Calculated properties

Crystal; System; Theory; Remark; Result
thermal atomic layer deposition of NiSi2 from Ni(CH2CHCH2)2 followed by SiH3Cl on the Si-terminated NiSi2(111) surface; doses: 10 Pa for 2 s then 100 Pa for 10 s, with 5 s purges; a mean-field microkinetic model on optB88-vdW//rev-vdW-DF2 (worse than guessing on published processes); "this model missed its lab check; growth from the precursor alone may be false; the model has no sink for the precursor's carbon, so any that stays limits growth; saturation is unsure, as dense layers rebuild the surface; no growth of NiSi2, with solid C favoured; that may be false, as this functional puts deposition too far uphill; not yet steady"; "net growth per cycle (GPC) of Ni at 100 °C 0.061 atoms/nm²; net growth per cycle (GPC) of Si at 100 °C 0.021 atoms/nm²; net growth per cycle (GPC) of Ni at 200 °C 0.056 atoms/nm²; net growth per cycle (GPC) of Si at 200 °C 0.00 atoms/nm²"
thermal NiSi ALD (substrate: Ni/Si-terminated NiSi(111), first pulse: CpNi(NO), second pulse: SiH2I2); doses: 10 Pa for 2 s then 100 Pa for 10 s, with 5 s purges; a mean-field microkinetic model on optB88-vdW//rev-vdW-DF2 (worse than guessing on published processes); "this model missed its lab check; the model has no sink for the precursor's carbon, so any that stays limits growth; some by-products' volatility is assumed; saturation is unsure, as dense layers rebuild the surface; no growth of NiSi, with solid SiO2 favoured; that may be false, as this functional puts deposition too far uphill; not yet steady"; "net growth per cycle (GPC) of Ni at 200 °C 0.0050 atoms/nm²; net growth per cycle (GPC) of Si at 200 °C 0.010 atoms/nm²; net growth per cycle (GPC) of Ni at 300 °C 0.0070 atoms/nm²; net growth per cycle (GPC) of Si at 300 °C 0.015 atoms/nm²; net growth per cycle (GPC) of Ni at 400 °C 0.00 atoms/nm²; net growth per cycle (GPC) of Si at 400 °C 0.0078 atoms/nm²"
thermal ALD of Ni2Si on Ni-terminated δ-Ni2Si(100) (axes b < a < c) from Ni(tmeda)Cl2, then SiH2Cl2; doses: 10 Pa for 2 s then 100 Pa for 10 s, with 5 s purges, tmeda: tetramethylethylenediamine; a mean-field microkinetic model on rev-vdW-DF2 (worse than guessing on published processes); "this model missed its lab check; growth from the precursor alone may be false; the model has no sink for the precursor's carbon, so any that stays limits growth; some by-products' volatility is assumed; saturation is unsure, as dense layers rebuild the surface; by-products leave only because the model's crowding weakens their binding; unlimited, CVD-like growth from an endless supply of gas, off the film's composition, with solid C favoured; the amount may depend on the film's assumed reach"; "net growth per cycle (GPC) of Ni at 300 °C 31 atoms/nm²; net growth per cycle (GPC) of Si at 300 °C 62 atoms/nm²; net growth per cycle (GPC) of Ni at 400 °C 47 atoms/nm²; net growth per cycle (GPC) of Si at 400 °C 94 atoms/nm²"